Simulation summary

gas-phase reaction GeEt4 → GeHEt3 + C2H4 / PBE0-D3(BJ) (remark: not checked against measurements) / ΔH‡_298K for a single step 363.1 kJ mol⁻¹ / S_TS − S_reactants at 298 K and 1 bar, single step 6 J/(mol K)